First-principles data

| Formula | Space group | System | Functional | Remark | Surface energy [J/m2] |
|---|---|---|---|---|---|
| monoclinic Sc6SiS5(010) surface | #12 | 11.0 Å slab | PBEsol | - | 1.16 |
| hexagonal Hf4SnC2Se(11-20) surface | #187 | 6.7 Å slab | PBEsol | - | 2.32 |
| tetragonal RbMgBi(100) surface | #129 | 12.4 Å slab | WC | doubtful: it includes the strain energy of another functional's geometry | 0.40 |
| tetragonal Ta4VMn5(101) surface | #123 | 8.8 Å slab | HSE06 | doubtful: it includes the strain energy of another functional's geometry | 3.92 |
| tetragonal AgAl(100) surface | #129 | 8.6 Å slab | PET-OMAD-S (machine-learned potential) | - | 1.17 |
| rhombohedral TaNb2WC4(11-20) surface | #160 | 7.8 Å slab | rev-vdW-DF2 | doubtful: it includes the strain energy of another functional's geometry | 3.40 |
| tetragonal Ag4CuZn5(110) surface | #123 | 6.3 Å slab | r2SCAN | - | 1.11 |
| tetragonal WMoSi2(110) surface | #99 | 6.7 Å slab | HSE06 | doubtful: it includes the strain energy of another functional's geometry | 2.43 |
| hexagonal La3FeGa3Ge2(10-10) surface | #189 | 6.2 Å slab | PBEsol | - | 1.05 |
| monoclinic ZnAs2(001) surface | #14 | 7.8 Å slab | r2SCAN | - | 0.64 |
| tetragonal CrCoPt2(100) surface | #139 | 5.6 Å slab | SevenNet-0 (machine-learned potential) | not the ground state | 2.06 |
| tetragonal SrPd2GaSn(100) surface | #129 | 9.2 Å slab | PET-MAD-S 1.6 (machine-learned potential) | - | 0.87 |